DFT results

compound	system	theory	remark	Hirshfeld magnetic moment of Pt [μ_B]	total spin moment M_tot [μ_B]
single Pt atom on freestanding 1T-HfSe₂ monolayer with two Se vacancies at nearest sites on opposite faces	activated state for permeation through the membrane	r²SCAN+rVV10	the spin state depends on the k-mesh	0.01	0